First-principles data

| compound | symmetry | case | theory | remark | electron work function [eV] |
|---|---|---|---|---|---|
| Ba2PdCuP2 | P-6m2 | (11-20) surface, 6.2 Å film | HSE | doubtful | 2.94 |
| ZrNi2Si2 (zirconium nickel silicide) | I4/mmm, tetragonal | (100) surface, 9.3 Å thick layer | GGA-PBEsol | - | 4.63 |
| MgRu2Ge2 (magnesium ruthenium germanide) | I4/mmm, tetragonal | (100) surface, 8.4 Å thick layer | MS-B86bl | - | 4.37 |
| AgInSn | F-43m | (110) surface, 4.7 Å film | GGA-PBEsol | - | 4.29 |
| HfNiGe2 | P4/nmm | (100) surface, 3.8 Å film | HSE | - | 4.59 |
| Y-Ni-Cu-Zn compound YNiCuZn | R3m, rhombohedral | (11-20) surface, 8.3 Å thick layer | HSE | - | 3.92 |
| GeNTi2 | R-3m, rhombohedral | (11-20) surface, 4.5 Å thick layer | r²SCAN | - | 3.22 |
| Mo3Co2NiSi3 (molybdenum cobalt nickel silicide) | P3m1, trigonal | (11-20) surface, 7.6 Å thick layer | r²SCAN | - | 4.55 |
| Nb-Ru-Al compound Nb2RuAl3 | P6_3/mmc, hexagonal | (10-10) surface, 13.4 Å thick layer | r²SCAN | - | 4.08 |
| Mo3NbS4Se4 | - | point defect Fe_Mo (next to 2 S and 4 Se) in a sheet, 16.7% Fe doping | GGA-PBEsol | - | 5.30 |
| Pt3Si | Pnma | (100) surface, 13.8 Å film | optB88-vdW | - | 5.30 |
| Lu-Ni-In compound Lu2Ni2In | - | slab cut parallel to the (100) plane, ≈7-Å-thick layer | WC | - | 3.35 |
| Ba-Y-In compound BaYIn2 | P4/mmm, tetragonal | (110) surface, 8.3 Å thick layer | HSE | - | 3.08 |
| V-Ru compound V2Ru | - | slab cut parallel to the (0001) plane, thickness ≈ 13 Å, indexed as {111} in the underlying cubic cell, Ta substituted for the outermost V | optB86b-vdW | - | 3.72 |
| Y4C2Te | - | (11-20) film, about 7 Å thick (on the ordered crystal's own axes), with S for the outermost Te | GGA-PBEsol | - | 2.72 |
| TlFeS2 (thallium iron sulfide) | C2/m, monoclinic | (100) surface, 5.0 Å thick layer | HSE | - | 4.69 |